First-principles data

Crystal; System; Method; Remark; IR band intensity per simulation cell (electric field along the surface normal) [km/mol]
α-cristobalite SiO2(101) with 4.9 single silanols per nm²; band of the bend of OH bonded to Si (one mode per cell) at the reacting site after the step O-H* + HfCp(NMe2)3 → O-Hf(NMe2)3* + CpH, 1.6 nm² cell; rev-vdW-DF2; "not checked against measurements; the product may have lower forms"; 19